With r²SCAN + SOC, we obtain for Ti6MnIn2 (space group P-62m) a magnetic anisotropy energy density of 0.085 MJ/m³ and a magnetic anisotropy energy (MAE) of 0.086 meV per magnetic atom.